We ran r2SCAN meta-GGA on a Ga atom (bonded to 3 O and 1 H; to 4 O without the defect; 1.72 Å from the defect) at an O vacancy holding one H (charge +1; as H on metal; the missing O was bonded to 1 In and 2 Ga; nearest metals Ga at 1.8 Å, Ga at 1.8 Å, In at 2.2 Å, Zn at 3.4 Å and In at 3.4 Å) in low-density a-InGaZnO4 (ρ = 5.53 g/cm³) (remark: such values missed their lab check; a learned potential made the glass) and found that its quadrupole coupling C_Q of ⁷¹Ga is 24.7 MHz and its field-gradient asymmetry η is 0.80.